Calculated properties

According to DFT-r2SCAN, V_O with added H near the a-HfO2/a-In2O3 interface (2.4 Å into the a-In2O3 from interface 1) (remark: one site in one model; a lower structure may be missing; the passivant doesn't stay bonded at the defect; includes a wider rearrangement of the stack; not checked against measurements) has a H dissociation energy to interstitial H 4.9 Å into a-In2O3, E_F at the VBM of a-In2O3 of -0.76 eV, a binding energy of H relative to interstitial H at 4.9 Å into the amorphous In2O3, positive for bound, E_F at the a-In2O3 midgap of -0.76 eV and a binding energy versus interstitial H 4.9 Å into amorphous In2O3, positive if bound, n-type limit with E_F at the a-In2O3 CBM of -0.76 eV.